First-principles data

r2SCAN+rVV10 run on triclinic Ag₂CuO₄Se (P1̄) finished: mean atomic volume = 14 Å³/atom
r2SCAN+U run on rhombohedral aluminum molybdenum oxide (Al₄Mo₆O₁₅) (R3̄c) finished: E_form = -2.5 eV atom⁻¹
r²SCAN run on cubic intermetallic ScTa₃ (Fm3̄m) finished: E_form = 0.2 eV atom⁻¹
r²SCAN run on tetragonal lanthanum boride (La₃B₂) (P4/mbm) finished: mean atomic volume = 25 Å³/atom
a fit to the RPA's screening (on r2SCAN's bands) run on monoclinic lithium phosphide (LiP) (P2₁/c) finished: screening parameter μ = 1.19 Å⁻¹
r2SCAN+rVV10 run on monoclinic chromium ruthenium oxide (CrRuO₅) (C2/c) finished: ρ_calc = 4.46 g/cc, energy above the lowest-energy combination of other phases = 25 meV atom⁻¹, cohesive energy = 5.01 eV atom⁻¹, total DOS at the Fermi energy = 0.06 per eV per atom
PBEsol run on orthorhombic manganese iron boride (MnFe₂B) (Pnma), (111) face finished: vacuum work function = 4.2 eV
r2SCAN+rVV10 run on triclinic molybdenum nickel arsenide (MoNi₃As₃) (P1) finished: ρ_calc = 8.48 g/cc, energy above the lowest-energy combination of other phases = 62 meV atom⁻¹, cohesive energy = 4.54 eV atom⁻¹, total DOS at the Fermi energy = 0.44 per eV per atom
r2SCAN+rVV10 run on monoclinic O₇Ru₂Si (P2) finished: E_form = -1.6 eV atom⁻¹
r²SCAN run on V3Fe5Zn2 (Pmma) finished: ρ_calc = 7.33 g/cc, energy above the lowest-energy combination of other phases = 31 meV atom⁻¹, cohesive energy = 4.12 eV atom⁻¹, total DOS at the Fermi energy = 0.47 per eV per atom
r²SCAN run on tetragonal chromium manganese silicide (Cr₇MnSi₁₆) (P4/mmm) finished: maximum magnetic moment on an individual atom = 0.95 μ_B, magnetization = 0.00 T, unsigned degree of spin polarisation at E_F = 0.00 %, energy of the lowest non-ferromagnetic order relative to the ferromagnetic state = -28 meV per magnetic atom
r²SCAN run on orthorhombic copper tantalum oxide (Cu₂TaO₄) (Ccc2) finished: ρ_calc = 7.70 g/cc, energy above the lowest-energy combination of other phases = 106 meV atom⁻¹, cohesive energy = 5.64 eV atom⁻¹
r2SCAN+U run on cubic spinel CdCr₂O₄ finished: shear elastic modulus = 60 GPa, E = 161 GPa
r2SCAN linear response, Monte Carlo run on Y2Cu2O5 (Pbam) finished: linear-response Néel temperature T_N = 212 K
r²SCAN run on V4MnNiIrSn (Pmm2) finished: calculated bandgap energy = 0.0 eV
r²SCAN run on Li2O (Fm-3m) finished: ρ_calc = 2.06 g/cc, cohesive energy = 3.97 eV atom⁻¹ [measured: density 2013 kg/m³ (298 K), cohesive energy 4.16 eV per atom]